C15b YMgNi4, (331)-oriented surface by r2SCAN => surface energy per unit area 1.87 J m⁻²
chalcopyrite MgGeSb2, (116)-oriented surface by r2SCAN+rVV10 => surface energy per unit area 0.62 J m⁻²
O1 Y3 Zr1 in Pm-3m, (110)-oriented surface by r2SCAN+rVV10 => surface energy per unit area 1.41 J m⁻²
Sn3 Ti2 in Cmce, (110)-oriented surface by r2SCAN => surface energy per unit area 1.11 J m⁻²
Cu1 Ge1 Zr4 in I422, (310)-oriented surface by r2SCAN => surface energy per unit area 1.95 J m⁻²
La3Ni2O7 in Cmcm, (100) surface by r2SCAN => surface energy per unit area 0.99 J m⁻²
ThAu2Al2 in P4/nmm, (101) surface by r2SCAN => surface energy per unit area 1.55 J m⁻²
Be1 Te4 Zn3 in P-43m, (100)-oriented surface by r2SCAN => surface energy per unit area 0.50 J m⁻²
Ge3 H1 Na1 O9 Sr2 in P-1, (100)-oriented surface by r2SCAN => surface energy per unit area 0.60 J m⁻²
Os1 Si24 Ta11 in C2, (111)-oriented surface by r2SCAN => surface energy per unit area 1.96 J m⁻²
SiAs4Se8 in P1, (010) surface by r2SCAN+rVV10 => surface energy per unit area 0.15 J m⁻²
wurtsalt ZnZrN2 in P3m1, (10-12)-oriented surface by r2SCAN+rVV10 => surface energy per unit area 1.66 J m⁻²
Be8Sn8BiAs12P3 in C2, (201) surface by r2SCAN => surface energy per unit area 0.84 J m⁻²
Ag1 In1 Po4 Zn2 in I-42m, (101)-oriented surface by r2SCAN+rVV10 => surface energy per unit area 0.41 J m⁻²
Al2 Ge1 S1 in I-42d, (001)-oriented surface by r2SCAN+rVV10 => surface energy per unit area 1.10 J m⁻²
Ba1 Ge6 in Cmcm, (111)-oriented surface by r2SCAN => surface energy per unit area 0.53 J m⁻²
A15 Nb3Ge, (111)-oriented surface by r2SCAN => surface energy per unit area 2.03 J m⁻²
Cd1 Hg2 S1 Te2 in Cmc21, (110)-oriented surface by r2SCAN+rVV10 => surface energy per unit area 0.28 J m⁻²
Cs2 P2 Sn1 in Ibam, (010)-oriented surface by r2SCAN+rVV10 => surface energy per unit area 0.22 J m⁻²
Fe1 Pt2 Ta1 in I4/mmm, (111)-oriented surface by r2SCAN => surface energy per unit area 2.56 J m⁻²
Ba8 O32 Sr7 Tc1 in P1, (110)-oriented surface by r2SCAN (remark: may be polar) => surface energy per unit area 0.51 J m⁻²
Ta1 Zn3 in Pm-3m, (110)-oriented surface by r2SCAN => surface energy per unit area 2.24 J m⁻²
Al7 N8 Y1 in Cm, (001)-oriented surface by r2SCAN => surface energy per unit area 1.66 J m⁻²
Cu2 Ga3 Mg1 in Immm, (015)-oriented surface by r2SCAN => surface energy per unit area 1.00 J m⁻²